DFT results

Ti2V3C4 in C2/m, (31-2) surface, sites: 1 | RPA, on RPBE's structures | ΔE_H* (RPA) -0.89 eV